Compound, Symmetry, System, Functional, Result
PbNb2O6, C2/c, -, HSE, computed E_g (direct) 4.01 eV; computed energy gap including spin-orbit interaction 3.94 eV
LiInHfZrS6, C2/c, anion: S, r2SCAN+rVV10, ΔE_rxn for hydrolytic decomposition yielding H2S -0.87 eV per H₂O